Calculated properties

O_i near the a-HfO2/a-InGa3Zn2O8 interface, depth 1.0 Å in a-InGa3Zn2O8 from interface 2, q = +2: 1 Hf, 1 In and 2 O neighbours, q = -2: 2 Hf and 1 In neighbours by HSE (remark: one site in one model; this method missed its lab check; includes rebonding) => vertical trap level ET − EV(a-InGa3Zn2O8) for charge +1 → 0 2.67 eV, reorganization energy in the final charge state, q = +1 → 0 1.64 eV, ΔQ (+1/0) 5.2 amu^½ Å